1. Sr3AuIn3Ge2 in P31m, neutral In-on-Ge antisite, 27-atom cell, from the pure elements: DFT-PBEsol defect formation energy 0.7 eV
2. intermetallic PdZn₃ in C2/m, monoclinic, neutral Zn vacancy defect (v_Zn) (site 3 of 3), Pd-rich case, periodic cell with 32 atoms: r2SCAN+rVV10 (remark: doubtful) defect formation energy 0.4 eV
3. rubidium potassium lanthanum bromide RbK₂LaBr₆ in R3, rhombohedral, neutral K interstitial (Kᵢ), 40-atom supercell, referenced to the pure elements: DFT-HSE06 (remark: doubtful: it includes the strain energy of another functional's geometry) defect formation energy 0.5 eV
4. intermetallic La₂Zn₄GaAl₃ in P4̄m2, tetragonal, neutral La vacancy defect (v_La), 30-atom supercell, referenced to the pure elements: TM (remark: doubtful: it includes the strain energy of another functional's geometry) defect formation energy 5.1 eV
5. Mg2Cd2HgTe5 in C2, neutral Te vacancy (next to 2 Cd and 2 Mg), 30-atom cell, from the pure elements: DFT-r2SCAN defect formation energy 3.1 eV
6. La₃GeN in C2/m, monoclinic, neutral H interstitial (Hᵢ), 30-atom supercell, referenced to the pure elements: DFT-r2SCAN defect formation energy -0.2 eV
7. yttrium scandium indium nitride Y₃Sc₂InN₆ in P3̄m1, trigonal, neutral Y vacancy defect (v_Y) (site 1 of 2), 48-atom supercell, referenced to the pure elements: OFR2 (remark: doubtful: it includes the strain energy of another functional's geometry) defect formation energy 9.0 eV
8. intermetallic SrLaIr in P3m1, trigonal, neutral antisite La on the Ir sublattice (La_Ir), 27-atom supercell, referenced to the pure elements: DFT-HSE06 (remark: doubtful: it includes the strain energy of another functional's geometry) defect formation energy 2.0 eV
9. intermetallic Fe₄RhPt in F4̄3m, cubic, neutral antisite Fe on the Rh sublattice (Fe_Rh), 24-atom supercell, referenced to the pure elements: SOGGA11 (remark: doubtful: it includes the strain energy of another functional's geometry) defect formation energy 0.2 eV
10. Au12CuIn3 in P4/mmm, neutral Au vacancy (site 2 of 5), 32-atom cell, from the pure elements: DFT-PBEsol defect formation energy 0.3 eV
11. calcium molybdenum oxide CaMoO₄ in I4₁/amd, tetragonal, neutral O vacancy defect (v_O), 48-atom supercell, referenced to the pure elements: r2SCAN+rVV10 defect formation energy 5.4 eV
12. In3Al2N5 in I-4m2, neutral N vacancy (site 2 of 3), 50-atom cell, from the pure elements: PET-OMat-S (machine-learned potential) defect formation energy 2.0 eV
13. AuBe5-type UNi₅, neutral H interstitial (Hᵢ), Ni-rich case, periodic cell with 24 atoms: DFT-HSE06 (remark: doubtful: it includes the strain energy of another functional's geometry) defect formation energy -0.1 eV
14. chromium titanium zirconium nitride CrTiZrN₃ in I4mm, tetragonal, neutral antisite Cr on the Zr sublattice (Cr_Zr), 30-atom supercell, referenced to the pure elements: DFT-r2SCAN defect formation energy 2.2 eV
15. CrZrCN in R3m, neutral H interstitial, 28-atom cell, from the pure elements: r2SCAN-L (remark: not the ground state; doubtful: it includes the strain energy of another functional's geometry) defect formation energy 0.9 eV
16. Ba6PdAu2Ag in R3, neutral Pd-on-Au antisite (7-fold site), 30-atom cell, from the pure elements: PET-OMat-S (machine-learned potential) defect formation energy 0.4 eV